First-principles data

Formula  Case  Method  Remark  Result
Si(001)-(2×1) with spectator H adatoms and a single Sb atom in the closest equivalent top-layer site without a direct bond to the reaction site  reaction SiH2Cl2(g) → SiH2Cl* + Cl* (dissociative adsorption) at the two atoms of one dimer (bare Si and bare Si), Sb without H, 2.36 nm² supercell  rev-vdW-DF2//r2SCAN+rVV10  r2SCAN+rVV10 missed its lab check on barriers  activation barrier relative to the adsorbed state 0.08 eV; ΔE_TS with reactants at infinite separation as reference -0.34 eV; activation energy for the back reaction 1.93 eV; overall activation energy, largest rise from any state to a later one 0.08 eV
Mo (110), bare  reaction Al(iBu)3 → C12H26Al* + H* (by C-H scission; Al(iBu)3 = triisobutylaluminium), cell footprint 1.54 nm²  optB88-vdW//r2SCAN+rVV10  r2SCAN+rVV10 missed its lab check on barriers; a lower path may exist  activation energy from the adsorbed state 0.51 eV; ΔE‡ relative to the separated reactants -2.06 eV
AlN(0001), with NH2 on three in four of the top Al atoms and NH3 on the rest  etch step *Al + *NH2 + HI(g) → *Al-I + NH3(g) (HI turning NH2 into NH3), 1.00 nm² cell  rev-vdW-DF2//r2SCAN+rVV10  not checked against measurements; a higher saddle may lie on the way; the polar slab has an unscreened field; the saddle covers only a later part of the step; the saddle may be that of another motion  energy barrier measured from the path's initial state 0.39 eV; saddle-point energy relative to the separated-reactant asymptote -0.09 eV
a-HfO2 with an OH site density of 6.7 sites/nm²  reaction O-H* + BuCN → O-(BuCN·H)* (BuCN = pentanenitrile), cell footprint 1.19 nm²  rev-vdW-DF2//r2SCAN+rVV10  r2SCAN+rVV10 missed its lab check on barriers; one patch of a glass that a learned potential made  activation energy from the adsorbed state 1.32 eV; ΔE‡ relative to the separated reactants 0.36 eV
W(110) surface, no adsorbates or surface termination groups  reaction aniline → NHPh* + H* (dissociative adsorption), cell cross-section 1.13 nm² parallel to the surface  RPBE//r2SCAN+rVV10  r2SCAN+rVV10 missed its lab check on barriers  activation barrier relative to the adsorbed state 0.85 eV; ΔE_TS with reactants at infinite separation as reference -0.48 eV; activation energy for the back reaction 0.97 eV
Si0.5Ge0.5(100)-(2×1) with one Cl per dimer atom  etch step (*Ge)(*Si)SiCl2 → the surface without it + SiCl2(g) (SiCl2 leaving; once the site has reacted with 1 Cl2), simulation cell with a 1.22 nm² cross-section parallel to the surface  RPBE//r2SCAN+rVV10  r2SCAN+rVV10 missed its lab check on barriers; a lower path may exist; includes the strain of a crowded layer; no saddle was found; one random arrangement of the alloy  barrier height 0.08 eV; maximum energy climb along the path through desorption, from any state to a later one 0.29 eV
Cu (111), bare  reaction CH3O3S* + H2 → MeSO3H + H* at a full inhibitor layer of methanesulfonic acid (bound by MeSO3H → CH3SO3* + ½ H2; 5.4 per nm²), cell footprint 1.48 nm²  RPBE//r2SCAN+rVV10  r2SCAN+rVV10 missed its lab check on layers' densities and losses  activation energy from the adsorbed state 0.41 eV; ΔE‡ relative to the separated reactants 0.93 eV; ΔE_rxn (separated reactants → adsorbed products) -0.21 eV; reaction energy to the fully separated products, referenced to the separated reactants -1.20 eV; gaseous product desorption energy -0.99 eV
amorphous SiO2 surface bearing 4.1 Si-CH3 groups per square nanometer  etch step (*O)3Si(CH3) + H2O(g) → (*O)3Si(OH) + CH4(g) (H2O replacing CH3), Si site with initial Si-O bond lengths of 1.62, 1.64 and 1.67 Å and Si-C of 1.85 Å, cleavage of the 1.85 Å bond, 1.45 nm² surface cell  HSE06-D3(BJ)//r2SCAN+rVV10 with a CCSD(T) cluster correction  r2SCAN+rVV10 missed its lab check on barriers; may include the release of crowding strain; one patch of a glass that a learned potential made; one site of one small amorphous model  activation barrier relative to the adsorbed reactants 2.34 eV; saddle-point energy relative to the separated-reactant asymptote 2.01 eV; backward barrier from the surface-bound products 3.46 eV